First-principles data

r²SCAN predicts that orthorhombic ordered Mg₂Si₀.₅Ge₀.₅O₄ (Pmc2₁, no. 26) has a conduction-band effective mass of 0.43 m_e.

HISS gives monoclinic K₂SbBr₅ (C2, no. 5) a conduction-band effective mass of 0.38 m_e.

MS2 predicts that orthorhombic Sn₃TeO₄Br₂ (Amm2, no. 38) has a conduction-band effective mass of 0.32 m_e.

HSE06+D3(BJ) predicts that monoclinic ordered HfS₁.₂Se₀.₈ (C2/m, no. 12) has a conduction-band effective mass of 0.57 m_e.

rev-vdW-DF2 predicts that rhombohedral HfNa₂I₆ (R3̄, no. 148) (remark: doubtful) has a conduction-band effective mass of 1.52 m_e.

SG4 gives monoclinic RhSeI (P2₁/m, no. 11) (remark: doubtful) a conduction-band effective mass of 0.34 m_e.

r²SCAN predicts that monoclinic ordered Hf₀.₅Zr₁.₅Pt₂AlBi (C2, no. 5) has a conduction-band effective mass of 0.71 m_e.

GGA-PBEsol predicts that tetragonal MgCN₂ (I4̄2d, no. 122) has a conduction-band effective mass of 0.75 m_e.

r²SCAN+D3(BJ) gives monoclinic ordered CuAl₀.₅In₀.₂₅Ga₀.₂₅O₂ (C2/m, no. 12) a conduction-band effective mass of 0.57 m_e.

LDA predicts that a free-standing 2D crystal of trigonal BSe (P3̄m1, no. 164) (3 layers) has a conduction-band effective mass of 0.33 m_e.

GGA-PBEsol gives monoclinic MnLiNaI₂Br₂ (C2, no. 5) (remark: doubtful: two programs disagree under PBEsol) a conduction-band effective mass of 6.92 m_e.

r²SCAN gives TlHgInBr6 (P312) a conduction-band effective mass of 0.61 m_e.

GGA-PBEsol gives tetragonal CdFrP (P4/nmm, no. 129) (remark: doubtful: the gap is so narrow that the bands may be inverted) a conduction-band effective mass of 0.06 m_e.

r²SCAN gives hexagonal Sr₃Na₃P₂Sb (P6̄2m, no. 189) a conduction-band effective mass of 0.26 m_e.

r²SCAN+D3(BJ)-ATM gives orthorhombic GaMg₂PN₄ (Pmn2₁, no. 31) a conduction-band effective mass of 0.32 m_e.

r²SCAN predicts that orthorhombic AlScCu₂Se₄ (Fmm2, no. 42) has a conduction-band effective mass of 1.00 m_e.

SG4 predicts that monoclinic ordered Bi₂Mo₀.₅W₀.₅O₆ (Cm, no. 8) (remark: doubtful) has a conduction-band effective mass of 4.58 m_e.

N12 predicts that a sheet of PbCdBr2I2 (C2/m) (1 layer) has a conduction-band effective mass of 0.77 m_e.

PBEsol+D3(BJ) predicts that monoclinic AuAg₃Ca₂Ge₂S₄Se₄ (P2, no. 3) has a conduction-band effective mass of 0.30 m_e.

SCAN+rVV10 gives monoclinic ZnCu₂SiO₄ (C2/m, no. 12) a conduction-band effective mass of 0.53 m_e.

GGA-PBEsol predicts that Na3LiO4 (Cm) has a conduction-band effective mass of 0.93 m_e.

r²SCAN predicts that monoclinic Tl₂MgSiTe₃Se (Cm, no. 8) has a conduction-band effective mass of 0.37 m_e.

LDA predicts that monoclinic ordered Hf₀.₅Zr₀.₅S₁.₅Se₀.₅ (C2/m, no. 12) has a conduction-band effective mass of 0.51 m_e.

BLYP predicts that monoclinic Pb₃SnBa₂Te₆ (Cm, no. 8) has a conduction-band effective mass of 0.19 m_e.

r²SCAN predicts that monoclinic Sn₃Ba₂O₈ (C2/m, no. 12) has a conduction-band effective mass of 0.38 m_e.

LDA gives monoclinic CoI₃ (C2/m, no. 12) a conduction-band effective mass of 1.16 m_e.

vdW-DF2 gives monoclinic Mn₂MgCl₆ (C2/m, no. 12) (remark: not the ground state; doubtful) a conduction-band effective mass of 2.32 m_e.

rMS-RPBEl predicts that monoclinic BiSr₃Ba₃Sb₂Cl₃ (Cm, no. 8) (remark: doubtful) has a conduction-band effective mass of 0.45 m_e.

GGA-PBEsol gives orthorhombic Ag₂SiSeTe₂ (Cmc2₁, no. 36) (remark: doubtful: the gap is so narrow that the bands may be inverted) a conduction-band effective mass of 0.08 m_e.

LDA gives HfGe2SiO8 (Immm) a conduction-band effective mass of 0.32 m_e.

TASK gives monoclinic CdSbI (P2₁/m, no. 11) a conduction-band effective mass of 0.21 m_e.

TASK gives a free-standing 2D crystal of monoclinic ordered WS₁.₅Te₀.₅ (P2/m, no. 10) (2 layers) a conduction-band effective mass of 0.53 m_e.